orthorhombic intermetallic W$_{2}$Ag (Fmmm, #69) by MACE-MPA-0 (machine-learned potential) -> ΔE$_{f}$ 0.43 eV per atom
B2 AlRu (Pm-3m), (110) surface, 4.2 Å film by DFT (PBE) -> surface energy 2.38 J/m2
orthorhombic indium gallium antimonide (In$_{2}$GaSb$_{3}$) (Imm2, #44), (010) surface, 13.5 Å thick film by r2SCAN+rVV10 -> valence band maximum below the vacuum level 4.65 eV
tetragonal strontium hafnium zirconium sulfide (Sr$_{2}$HfZrS$_{6}$) (I4/m, #87) by DFT (PBE) (remark: doubtful: it includes the strain energy of another functional's geometry) -> ΔE$_{f}$ -1.75 eV per atom
orthorhombic gallium aluminum arsenide (GaAlAs$_{2}$) (Pmn2$_{1}$, #31), (100) surface, 6.1 Å thick film by DFT (r2SCAN) -> mean nearest-neighbour (NN) spacing 2.438 Å, film thickness (nucleus to nucleus) 4.477 Å, shortest interatomic contact 2.422 Å
rhombohedral MoZrLiNaO$_{6}$ (R3, #146) by GW (G0W0@PBE) -> theoretical E$_{gap}$ 3.88 eV
orthorhombic intermetallic NbW$_{3}$ (Cmmm, #65), neutral antisite W on the Nb sublattice, 36-atom simulation cell by DFT (r2SCAN) -> mean outward relaxation of the nearest neighbours around the defect -0.016 Å, maximum displacement of a host atom from its unrelaxed position 0.018 Å
delafossite silver aluminate (R-3m, #166), (11-20) surface, 8.6 Å thick film by DFT-LDA -> valence band maximum below the vacuum level 5.55 eV
orthorhombic SiCO$_{4}$ (C222$_{1}$, #20), (110) surface, 4.4 Å thick film by DFT (PBEsol) -> electron affinity (EA) 2.28 eV
Al2 Ga1 In1 Se3 Te1 (Cm, No. 8) by HSE06@PBE -> theoretical minimum direct energy gap 1.803 eV
GeSiP$_{2}$, Se-on-P substitution (site 5 of 6) in a sheet, Se doping level: 16.7% by DFT (PBE) (remark: doubtful) -> vacuum work function 4.10 eV
Mg4ZrSnSi2N8 (P1) by WC -> theoretical largest gap near E$_{F}$ 2.274 eV, theoretical gap between the highest occupied and lowest unoccupied levels 2.274 eV
tetragonal lithium rhodium hydride (Li$_{4}$RhH$_{4}$) (I4/m, #87), Ni-on-Rh substitution, 1 in every 4 substituted by DFT (PBEsol) -> energy of substitution 0.98 eV
trigonal potassium silver bromide (KAgBr$_{2}$) (P-3m1, #164), (10-10) surface, 3.7 Å thick film by PBE+D3 -> theoretical minimum direct energy gap 2.442 eV
monoclinic SbGaSe$_{2}$Te (C2/m, #12), free-standing 2D crystal, N = 2 layers by PBE+D3(BJ) -> electron affinity (EA) 4.69 eV
monoclinic intermetallic Al$_{5}$Cu$_{2}$Ni$_{3}$ (C2/m, #12) by WC (remark: doubtful: it includes the strain energy of another functional's geometry) -> ΔE$_{f}$ -0.47 eV per atom
monoclinic ZrHfSe$_{2}$Te$_{2}$ (C2/m, #12), free-standing 2D crystal, layer count 1 by PBE+D3(BJ) -> ΔE$_{f}$ -0.97 eV per atom
layered hexagonal aluminum nitride, (10-10) surface, 5.7 Å thick film by DFT (PBE) -> valence band maximum below the vacuum level 5.04 eV [observed: AlN (P63mc): ionisation energy 9.5 eV (air-exposed epitaxial film, unchanged after sputter and anneal, synchrotron ARUPS)]
monoclinic scandium gallium aluminum nitride (ScGa$_{3}$Al$_{2}$N$_{6}$) (Cm, #8) by PET-OMat-S (machine-learned potential) -> ΔE$_{f}$ -0.99 eV per atom
CaGa2Sb2 (R-3m), neutral Ga vacancy, 35-atom cell, from the pure elements by DFT (r2SCAN) -> energy of formation 1.77 eV
CSi3 (P-4m2), neutral Si-on-C antisite, 32-atom cell by DFT (r2SCAN) -> density of states within about 0.4 eV of the Fermi energy 0.087 states/eV per atom
orthorhombic tantalum vanadium oxide (TaVO$_{4}$) (Cmmm, #65) by DFT (PBE) -> density of states within about 0.2 eV of the Fermi energy 0.517 states/eV per atom, degree of spin polarisation around E$_{F}$ 94.60 %, largest single-site spin moment (m$_{max}$) 1.755 Bohr magnetons
α-germanium telluride, (11-20) surface, 6.3 Å thick film by DFT (PBE) -> surface energy 0.32 J/m2
triclinic niobium tantalum titanium oxide (NbTa$_{2}$TiO$_{8}$) (P-1, #2) by MACE-MPA-0 (machine-learned potential) -> volume 11.8 Å^3/atom
monoclinic Sn$_{2}$GeSiC$_{2}$N$_{8}$ (Pm, #6) by LAK (remark: doubtful) -> electron band mass 0.44 mₑ
TaSi2, (001) film, about 9 Å thick by LDA (VWN) -> density of states within about 0.2 eV of the Fermi energy 0.803 states/eV per atom
tetragonal intermetallic AuAg$_{9}$In$_{2}$ (P4/mmm, #123), Pt-on-Ag substitution (site 3 of 4), Pt doping level: 11.1% by r2SCAN+rVV10 -> density of states within about 0.4 eV of the Fermi energy 0.301 states/eV per atom
SiO2 (I-4), (110) surface, 6.3 Å film by PBE+D3(BJ) (remark: doubtful: it includes the strain energy of another functional's geometry) -> surface energy 1.63 J/m2 [observed: SiO2 (phase not stated): mean surface energy 0.287 J/m²]
AuSn2 (Pbca), Sb substituting for Sn (site 1 of 2), 1 in 16 by DFT (PBE) -> density of states within about 0.4 eV of the Fermi energy 0.387 states/eV per atom
tetragonal potassium tantalum oxide (K$_{3}$TaO$_{8}$) (I-42m, #121), neutral O vacancy (5-fold site), 24-atom cell, μ$_{i}$ = μ$_{i}$(pure element) by DFT (PBEsol) -> energy of formation 0.07 eV
IrCoGeSi (P21), (100) surface, 18.8 Å film by DFT (PBE) -> vacuum work function 4.61 eV
monoclinic indium gallium antimonide (InGaSb$_{2}$) (Cm, #8) by PET-OMat-S (machine-learned potential) -> bulk modulus B$_{0}$ 39 GPa